{"formula": "Ca2Ag3In2", "sg": "C2/m, No. 12", "xc": "rMS-RPBEl", "remark": "doubtful: it includes the strain energy of another functional's geometry", "formation energy [eV per atom]": -0.32}
{"formula": "W2B3", "sg": "Imm2, No. 44", "xc": "rev-vdW-DF2", "remark": "doubtful: it includes the strain energy of another functional's geometry", "formation energy [eV per atom]": -0.31}